First-principles data

Compound, System, Functional, Remark, ΔQ = (Σ mi ΔR_i²)^½ between charge states +2 and 0 [amu^½ Å]
V_O near the a-Al2O3/a-In3GaZn2O8 interface, "1.4 Å from interface 2 in a-In3GaZn2O8, coordinated by 1 Ga, 2 In and 1 Zn", HSE06, one site in one model; the glass itself may hold the carrier; not converged with the cell's size; a lower structure may be missing; this method missed its lab check; includes rebonding, 24.4